Computed values

rVV10 predicts that a two-dimensional crystal of TiP2O6F2 in #164 (2-layer stack) has an ionization energy of 7.97 eV.

DFT-PBEsol predicts that Au3SnSb2 in #139 has a lowest optical phonon at the zone centre (negative if imaginary) of 15.74 cm⁻¹.

DFT-r2SCAN gives Fe3Pt4Ni2(100) in #12 (7.8 Å thick layer) (remark: doubtful) a spin polarisation near the Fermi level of -47.32 %.

mBEEF gives V2Mo2C3(001) in #12 (10.2 Å thick layer) a calculated band gap of 0.00 eV.